Calculations on Rb2WS4 (001) (Pnma, no. 62) (Rb-terminated, with 2 S beneath, from the bulk band edges) with HSE06 yield an electron affinity of 2.74 eV.
With HSE06, we obtain for monoclinic CaSi2O5 (100) (O-terminated, with O and CaSi2O beneath, from the bulk band edges) an electron affinity of 0.85 eV.
Calculations on the (001) surface of NaNd2IrO6 (P21/c) (ending in 0.5 O (out of 2 O) over NdO, NdO, 2 O, NaIr, 2 O, NdO, NdO, 2 O and NaIr, from the bulk band edges) with HSE06 (remark: 4f levels left out) yield an electron affinity of 4.10 eV.
With HSE06, we obtain for Ga2GeTe (101) (I-42d, no. 122) (terminated by half a plane of Ga, with Te beneath, from the bulk band edges) an electron affinity of 3.70 eV.
With r²SCAN+U, we obtain for SrMn2(PO4)2 (100) (P-1, no. 2) (SrMn-terminated, with O, O, O, O and MnPO3 beneath, from the bulk band edges) an electron affinity of 2.02 eV.
Calculations on RbYS2 (10-11) (R-3m, no. 166) (terminated by half a plane of Rb, with S beneath, from the bulk band edges) with r²SCAN+rVV10 yield an electron affinity of 1.90 eV.
Calculations on the (001) surface of SrHf(AsO4)2 (C2/m) (ending in half a plane of Sr over O, from the bulk band edges) with HSE06 yield an electron affinity of 0.32 eV.
Calculations on K2U3O8(IO3)4 (010) (P-1, no. 2) (O-terminated, with O and K beneath, from the bulk band edges) with r2SCAN yield an electron affinity of 5.13 eV.
Calculations on the (110) surface of C10H10N8Ni (P-1) (ending in H over half a plane of C6H4N6, C, HN, C, H, Ni, H, N, CHN, H, CH, C3HN2, C3HN2, CH, H, CHN, N, H, Ni, H, C, HN, C, H, C6H4N6, H, C and N, from the bulk band edges) with r²SCAN+rVV10 yield an electron affinity of 3.28 eV.
With r²SCAN+rVV10, we obtain for the (101) surface of PbCl2-type BaBrCl (Pnma) (ending in Br over Ba, from the bulk band edges) an electron affinity of 2.46 eV.
Calculations on RuIn3 (100) (P4_2/mnm, no. 136) (RuIn2-terminated, with RuIn2 beneath, from the bulk band edges) with r2SCAN yield an electron affinity of 3.91 eV.
With HSE06, we obtain for cubic RbMnCl3 (100) (terminated by half a plane of RbCl, with MnCl2 beneath, from the bulk band edges) an electron affinity of 1.50 eV.
With r²SCAN+U, we obtain for Sc3MoO6 (11-20) (R-3, no. 148) (O-terminated, with 2 Sc beneath, from the bulk band edges) an electron affinity of 2.20 eV.
Calculations on the (120) surface of Cu2MgSiSe4 (Pmn21) (ending in CuSe over MgSe and Se, from the bulk band edges) with HSE06 yield an electron affinity of 3.47 eV.
With HSE06, we obtain for Rb2C6O4Br2·2H2O (101) (P2_1/c, no. 14) (terminated by Rb (out of RbC2O2H), with Br, half a plane of H, O, C, C2O2H (out of RbC2O2H), RbC2O2H, C, O, Br, 2 H, Br, O, C, RbC2O2H and RbC2O2H beneath, from the bulk band edges) an electron affinity of 2.71 eV.
Calculations on chalcopyrite CuBSe2 (110) (Se-terminated, with CuB beneath, from the bulk band edges) with r2SCAN yield an electron affinity of 3.17 eV.
Calculations on Sr3Ge2B6O16 (011) (P-1, no. 2) (O-terminated, with SrO beneath, from the bulk band edges) with r2SCAN yield an electron affinity of 1.65 eV.
With HSE06, we obtain for the (100) surface of Sr2SnS5 (P21212) (ending in half a plane of Sr2S2 over S, from the bulk band edges) an electron affinity of 3.10 eV.
Calculations on Ba2Cu2O5 (100) (Pna2_1, no. 33) (terminated by O (out of BaO), with Cu, Ba (out of BaO) and O beneath, from the bulk band edges) with r2SCAN yield an electron affinity of 3.48 eV.
Calculations on B-type Er2SiO5 (001) (Er-terminated, with O, O, O, Er and 2 O beneath, from the bulk band edges) with HSE06 (remark: 4f levels left out) yield an electron affinity of 0.33 eV.
Calculations on the (11-20) surface of 4H-AlN (P63mc) (ending in AlN over AlN, from the bulk band edges) with r2SCAN yield an electron affinity of 1.63 eV. In the lab, AlN (phase not stated) shows an electron affinity of 1.9 eV (clean surface, approximate).
Calculations on K2MnS2 (110) (Ibam, no. 72) (K-terminated, with S beneath, from the bulk band edges) with HSE06 yield an electron affinity of -0.52 eV.
With r2SCAN, we obtain for 3R-CuInO2 (01-15) (terminated by half a plane of InO2, with Cu beneath, from the bulk band edges) an electron affinity of 4.84 eV.
With HSE06, we obtain for In2Se3 (10-12) (P-3m1, no. 164) (Se-terminated, with In beneath, from the bulk band edges) an electron affinity of 5.43 eV. When In2Se3 (α) is measured, the electron affinity is 3.6 eV (nanostructure, 57 nm thick nanosheet).
Calculations on SnSbBS4 (100) (P2_1, no. 4) (terminated by half a plane of S, with B beneath, from the bulk band edges) with HSE06 yield an electron affinity of 3.85 eV.
With r2SCAN, we obtain for the (100) surface of CdSiN2 (Pna21) (ending in N over CdSi, from the bulk band edges) an electron affinity of 3.53 eV.
With r²SCAN+rVV10, we obtain for Ag2HfTe3 (100) (C2/m, no. 12) (Ag-terminated, with Te beneath, from the bulk band edges) an electron affinity of 3.99 eV.
Calculations on Hg2CdS3 (010) (Cc, no. 9) (Hg2S2-terminated, with HgCdS2 beneath, from the bulk band edges) with r²SCAN+rVV10 yield an electron affinity of 5.71 eV.
With r²SCAN+rVV10, we obtain for the (111) surface of Nb(S2)(P2S6) (Cmce, no. 64) (S-terminated, with 2 S beneath, from the bulk band edges) an electron affinity of 4.17 eV.
Calculations on the (010) surface of K3AsS4 (Pnma) (ending in K over S, from the bulk band edges) with HSE06 yield an electron affinity of 1.35 eV.
With r2SCAN, we obtain for BaCa2(CO3)2F2 (111) (Cmcm, no. 63) (O-terminated, with O and CaC beneath, from the bulk band edges) an electron affinity of 0.84 eV.
Calculations on Na2LiGaAs2 (130) (Cmce, no. 64) (Na-terminated, with As, Na, LiGa, As, Na and As beneath, from the bulk band edges) with r2SCAN yield an electron affinity of 1.84 eV.